scalar-relativistic CCSD(T) run on an isolated pair of neutral Nb and Tl atoms, lowest electronic state found, relative to the separate atoms (remark: not checked against measurements; lacks spin-orbit coupling, which matters here) finished: interaction energy (1.8 Å apart) = 11.06 eV, interaction energy (2 Å apart) = 4.183 eV, interaction energy (2.2 Å apart) = 0.696 eV, interaction energy (2.4 Å apart) = -0.870 eV, interaction energy (2.6 Å apart) = -1.463 eV
r2SCAN on r2SCAN+rVV10 geometries run on fluorinated silica glass (SiOF) at 7 at.% F (simulated as Si36F8O68), one NO molecule, most favorable site in one cell, center to nearest glass atom 3 Å before insertion, shortest contact after insertion 3.03 Å for N–O (remark: not checked against measurements; the glass is a bond-switching model; the search can miss sites where the gas takes an electron or reacts) finished: solution energy (from the free gas, negative if bound) = -0.14 eV
RPBE//rev-vdW-DF2 run on Mo(PF3)6(g) + 2 SiH4(g) → MoSi2(s) + 6 PF3(g) + 4 H2(g) (remark: this method missed its lab check, putting depositions too far uphill) finished: electronic reaction energy = 0.45 eV, reaction free energy with each gas at 1 bar (200 °C) = -4.94 eV, reaction free energy with each gas at 1 bar (300 °C) = -5.95 eV, reaction free energy with each gas at 1 bar (400 °C) = -6.95 eV
r2SCAN+rVV10 run on a-Si3N4 surface at coverages of 4.3 nm⁻² for NH2 and 4.3 nm⁻² for NH, etch step (*N)3Si(NH2) + HF(g) → (*N)3SiF + NH3(g) (HF replacing NH2), reaction site: Si, initial bonds to N: 1.72, 1.75, 1.77 and 1.77 Å, bond broken: 1.72 Å, cell area: 1.16 nm² (remark: one patch of a glass that a learned potential made; one site of one small amorphous model; the surface is metastable, as it has a lower form) finished: highest occupied level of the slab (before the step, relative to vacuum) = -4.52 eV, lowest unoccupied level of the slab (before the step, relative to vacuum) = -0.78 eV
HSE06 ΔSCF on r2SCAN+rVV10 geometries run on amorphous SiO2 after drying, with 1.4 free OH/nm² and exposed, strained Si centers, C atom (bonded to 3 H and N; C-N 1.50 Å) of intact adsorbed Hf(NEtMe)4, surface coverage 0.69 nm⁻² (remark: not checked against measurements; one small patch, and a learned potential made the glass; the surface is metastable, as it has a lower form; at best metastable, as a reacted form is lower) finished: core-level C 1s binding-energy shift (relative to C bonded to 3 H and N in gaseous Hf(NEtMe)4) = 0.73 eV
PBEsol on HSE06 geometries run on monoclinic hafnium dioxide, iron in an interstitial position, charge +1, spin 3/2, about Ci symmetry, nucleus: Fe with 4 O at 2.01 to 2.04 Å and 2 Hf at 2.48 Å, part of the defect and with the most spin finished: net spin on the atom (in its Voronoi cell) = 2.797 electrons
scalar-relativistic Hartree-Fock run on an isolated pair of neutral Mg and As atoms, lowest electronic state found, relative to the separate atoms (remark: not checked against measurements) finished: interaction energy (1.1 Å apart) = 45.88 eV, interaction energy (1.2 Å apart) = 32.34 eV, interaction energy (1.3 Å apart) = 23.37 eV, interaction energy (1.4 Å apart) = 17.14 eV, interaction energy (1.5 Å apart) = 12.68 eV, interaction energy (1.6 Å apart) = 9.296 eV
optB88-vdW//rev-vdW-DF2 run on MoCl5(ads) → MoCl4(ads) + Cl(ads) on the Mo(110) surface (remark: the same calculation in rev-vdW-DF2 missed its lab check; the path may rise further; it probably has a faster way to split; only an estimate, as no saddle converged; further bonds break past the saddle; the top lies below the separated reactants or products) finished: activation barrier from the adsorbed reactant = -0.07 eV, energy of the transition state relative to the gas-phase reactant = -6.24 eV
LAK on r2SCAN geometries run on a-InGaZnO4 (low density, 5.24 g/cc), O atom (bonded to 1 In, 1 Ga and 1 Zn at 1.92 to 2.17 Å), quenched, defect-free, sample ID 2 (remark: such values missed their lab check; a learned potential made the glass) finished: quadrupole coupling C_Q of ¹⁷O = 3.45 MHz
a collision-limit estimate on ωB97M(2)//PBE0-D3(BJ) run on the gas-phase reaction GaCl3(NMe3) → GaCl3 + NMe3 (remark: not checked against measurements) finished: log10 of an upper bound on the high-pressure rate constant in s⁻¹ (200 °C) = 0.5, log10 of an upper bound on the high-pressure rate constant in s⁻¹ (300 °C) = 3.7, log10 of an upper bound on the high-pressure rate constant in s⁻¹ (400 °C) = 5.9
vdW-DF2 run on BCl3 on TiN(111) capped by 1 ML O in the N lattice sites of the next layer, non-dissociative adsorption, θ = 1.08 nm⁻² (remark: not checked against measurements; an idealized termination) finished: adsorption energy (negative if bound) = -0.38 eV
r2SCAN+rVV10//rev-vdW-DF2 run on CH3C(C)O on Co(0001) (remark: the same calculation in rev-vdW-DF2 missed its lab check) finished: formation energy (against CH4(g), H2O(g) and H2(g)) = 3.92 eV
r2SCAN with semicore states run on amorphous indium gallium zinc oxide with an atomic ratio of In:Ga:Zn = 2:1:1, Zn atom (bonded to 4 O at 1.95 to 2.14 Å), quenched, defect-free, sample ID 6 (remark: such values missed their lab check; a learned potential made the glass) finished: quadrupole coupling C_Q of ⁶⁷Zn = -14.2 MHz
RPBE run on metallic rhodium (#225), under uniaxial strain perpendicular to (111), in-plane lattice parameters fixed finished: true tensile stress (at 1.2% tensile strain) = 5.37 GPa, true tensile stress (at 3% tensile strain) = 12.4 GPa, true tensile stress (at 6% tensile strain) = 21.4 GPa, true tensile stress (at 9% tensile strain) = 27.8 GPa
PBEsol ΔSCF on r2SCAN+rVV10 geometries run on bare Si(100), with buckled dimers (p(2×2)), C atom (in C3H9Si; bonded to 3 H and Si; one of 3 alike) of reacted SiMe3(OH) (split into C3H9Si (on Si) and OH (on Si)), coverage 0.85 per nm² (remark: its lab check passed, but had no case like this; other products may be lower) finished: core-level C 1s binding energy (from the vacuum level of the adsorbate-free surface, calibrated to one measured line) = 289.04 eV
DFT (r2SCAN) run on 4H-carborundum (#186), nitrogen dopant on a carbon site, 4H polytype, charge +1, on the C site with 4 Si at 1.88 to 1.90 Å, atom: Si with 3 C at 1.86 to 1.87 Å and 1 N at 1.91 Å, 1.9 Å from the defect finished: Bader charge of Si (ground state) = 2.77 e, change in the Bader charge of Si (from the perfect crystal) = 0.03 e